DFT results

* NbZrGe (space group No. 62): DFT (r2SCAN) product of resistivity and electron mean free path along the least favourable axis 31.0 ×10⁻¹⁶ Ω m²
* Zn₃NiTa₂ (space group No. 194): DFT (r2SCAN) K0 182 GPa
* In₆Sc₅ (space group No. 71): DFT (r2SCAN) NN Sc–In separation 2.98 angstrom, shortest In–In distance 3.00 angstrom
* PdNiMg₂ (space group No. 123): DFT (r2SCAN) principal EFG component Vzz at the Mg site -0.40 ×10²¹ V/m², electric field gradient asymmetry η at the magnesium nucleus 0.51, absolute value of the nuclear quadrupole coupling constant of magnesium 1.91 MHz, highest Mg NQR frequency 0.546 MHz, principal EFG component Vzz at the Ni site 0.92 ×10²¹ V/m², electric field gradient asymmetry η at the nickel nucleus 0.00
* La2Br5Cl (space group Pm): r2SCAN+rVV10 shifted to the HSE06 gap refractive index (589 nm, 31° from c) 2.03, n (λ = 589 nm, E at 59° to a) 2.05, nb(589 nm) 2.08
* Ca2RhIrN2 (space group Pmmm): DFT (r2SCAN) L* 73, redness (a*) 7, CIELAB b* (+ yellow, − blue) -2, C*ab 7
* SrZn (space group R-3m): r2SCAN+rVV10 K0 21 GPa
* Ca5AgAl2 (space group I4/mcm): DFT (r2SCAN) K0 29 GPa
* Zn₂NiCa₂ (space group No. 12): DFT (r2SCAN) principal EFG component Vzz at the Ni site -1.15 ×10²¹ V/m², electric field gradient asymmetry η at the nickel nucleus 0.12, absolute value of the nuclear quadrupole coupling constant of nickel 4.49 MHz, highest Ni NQR frequency 2.25 MHz
* InRh₂Gd (space group No. 123): DFT (r2SCAN) bare plasma frequency ωpl 2.78 eV, rms Fermi velocity ⟨v_F²⟩^(1/2) 5.59 ×10⁵ m/s, product of electrical resistivity ρ and carrier mean free path λ 37.9 ×10⁻¹⁶ Ω m², min. plasma freq. 2.61 eV, maximum Drude plasma frequency 3.11 eV, ρ0λ along the best axis 28.2 ×10⁻¹⁶ Ω m²
* CoCaTl₂F₆ (space group No. 166): hybrid DFT (HSE06) theoretical bandgap energy 4.22 eV
* Bi₂La₂OS₄F (space group No. 115): DFT (r2SCAN) absorptive part of the interband relative permittivity at 3 eV 5.0, absorptive part of the interband relative permittivity at 5 eV 7.2
* Sn₅Se₄S (space group No. 139): r2SCAN+rVV10 mean Bader basin volume V_Bader of Sn 23.3 Å³, mean Bader basin volume V_Bader of Se 29.7 Å³, mean Bader basin volume V_Bader of S 27.6 Å³
* TiVB4 (space group Immm): DFT (r2SCAN) principal EFG component Vzz at the Ti site 1.58 ×10²¹ V/m², electric field gradient asymmetry η at the titanium nucleus 0.20, absolute value of the nuclear quadrupole coupling constant of titanium 9.42 MHz, highest Ti NQR frequency 2.01 MHz, principal EFG component Vzz at the V site 2.09 ×10²¹ V/m², electric field gradient asymmetry η at the vanadium nucleus 0.28
* PuBiY₂O₈ (space group No. 65): hybrid DFT (HSE06) theoretical bandgap energy 0.99 eV
* C₁₁H₁₂O₇S (space group No. 11): r2SCAN+rVV10 NN H–O separation 0.99 angstrom, NN C–H separation 1.08 angstrom, NN C–O separation 1.22 angstrom, shortest C–C distance 1.39 angstrom, NN O–S separation 1.53 angstrom
* Ti2Fe12P7 (space group P-6): DFT (r2SCAN) net magnetic moment μ 0.00 μB/atom
* CsMoO(P2O7) (space group P21/c): r2SCAN+U net magnetic moment μ 0.00 μB/atom
* VBeCs₂S₄ (space group No. 70): r2SCAN+rVV10 mean Bader basin volume V_Bader of Cs 37.9 Å³, mean Bader basin volume V_Bader of Be 2.0 Å³, mean Bader basin volume V_Bader of V 10.2 Å³, mean Bader basin volume V_Bader of S 34.9 Å³
* NiTi₄O₂₀P₄ (space group No. 14): r2SCAN+U principal EFG component Vzz at the Ni site -4.84 ×10²¹ V/m², electric field gradient asymmetry η at the nickel nucleus 0.88, absolute value of the nuclear quadrupole coupling constant of nickel 19.0 MHz, highest Ni NQR frequency 10.6 MHz
* RhCoTi₆ (space group No. 139): DFT (r2SCAN) NN Ti–Co separation 2.64 angstrom, NN Ti–Rh separation 2.64 angstrom, shortest Ti–Ti distance 2.82 angstrom
* TlPb2NpBr8 (space group P2/m): r2SCAN+rVV10 site-resolved magnetic moment (Np) 3.75 Bohr magnetons
* PtNi₇Si₈ (space group No. 2): DFT (r2SCAN) density of states at the Fermi level with spin-orbit coupling 0.27 per eV per atom, cohesive energy including spin-orbit coupling 5.14 eV atom⁻¹
* Bi₂Ba₃O₇ (space group No. 139): DFT (r2SCAN) real part of the dielectric function at 633 nm 2.3, imaginary part of the dielectric constant at a wavelength of 633 nm 0.11